HSE06 hybrid DFT run on m-hafnia, W-on-Hf substitution next to a Si-on-Hf substitution, charge -1, spin 1/2, about C1 symmetry, nucleus: O with 2 Hf at 2.03 to 2.09 Å and 1 W at 2.09 Å, 2.09 Å from the atom with the most spin (remark: may be spin-contaminated) finished: isotropic ¹⁷O hyperfine coupling a = 4.55 MHz, axial ¹⁷O hyperfine coupling b (A∥ = a + 2b) = -5.28 MHz, quadrupole coupling eQVzz/h of ¹⁷O = -2.40 MHz, field-gradient asymmetry η = 0.40, net spin on the atom (in its Voronoi cell) = 0.078 electrons, net s spin on the atom (in its PAW sphere) = -0.001 electrons